formula; space group; case; method; remark; result
Al₃GaInAs₅; Cm, monoclinic; neutral vacancy on the arsenic sublattice (VAs) (site 4 of 5), calculated in a cell of 30 atoms; RS-DDH; doubtful: a missing or small moment may come from starting with too little spin, or none; "theoretical width of the largest electronic gap close to E_F 0.770 eV; M_tot per cell 0.000 Bohr magnetons; largest single-site spin moment (m_max) 0.000 Bohr magnetons"
spinel ZnGa2O4; Fd-3m; -; DD-RSH-CAM+SOC; -; "theoretical width of the largest electronic gap close to E_F 6.034 eV; theoretical gap between the highest occupied and lowest unoccupied levels 6.034 eV"